Simulation summary

| formula | symmetry | system | method | remark | surface energy [J/m²] |
|---|---|---|---|---|---|
| Co₃Cu₂Al₈ | No. 65 | (110) face, 19.6 Å thick layer | DFT-LDA | doubtful: it includes the strain energy of another functional's geometry | 1.6 |
| Hf₃Ti₂In | No. 65 | (010) face, 6.6 Å thick layer | r2SCAN+SOC | doubtful: it includes the strain energy of another functional's geometry | 2.2 |